DFT results

Fe2PtPd4Ni5 in Pm
functional: MACE-MPA-0 (machine-learned potential)
atomic volume: 13.2 Å^3/atom